Simulation summary

crystal	symmetry	system	theory	work function Φ [eV]
Ir2PdNi	R-3m, no. 166	(11-20)-oriented surface, 8.1 Å film	DFT (PBEsol)	4.9
NaZrS2	R-3m, no. 166	(11-20)-oriented surface, 3.6 Å film	optB88-vdW	3.6